HSE06 gives La₂Cu₂AlGa₅ (Amm2) a density of states within about 0.2 eV of the Fermi energy of 0.274 states/eV per atom.
LDA predicts that Pb₂HgSTe₂ (I4/mmm) (at p = 4.5 GPa) has a density of states within about 0.2 eV of the Fermi energy of 0.090 states/eV per atom.